Computed values

| crystal | system | theory | remark | log10 of the reaction rate per free site (s⁻¹) from the gas at 1 Torr and 25 °C | log10 of the reaction rate per free site (s⁻¹) from the gas at 1 Torr and 250 °C | log10 of the reaction rate per free site (s⁻¹) from the gas at 1 Torr and 600 °C |
|---|---|---|---|---|---|---|
| α-cristobalite SiO2(101) with 4.9 F per nm² | etch step (*O)SiF3 + F(g) → *O• + SiF4(g) (F• breaking the last Si-O back bond, from the Si side; once the site has reacted with 2 HF), 1.63 nm² cell | transition-state theory on HSE06-D3(BJ)//r²SCAN+rVV10 with a CCSD(T) cluster correction | this method missed its lab check on barriers; a barrierless path may exist; semilocal DFT tends to lower or remove radicals' barriers | -7.3 | -2.4 | 0.2 |